Calculated properties

Crystal	Symmetry	System	Method	Remark	Enthalpy relative to the Ibam phase [meV/atom]
tetragonal SiO2	I-42d, No. 122	under 8 GPa	non-SCC DFTB (tight binding)	doubtful: it includes the strain energy of another functional's geometry	-587.9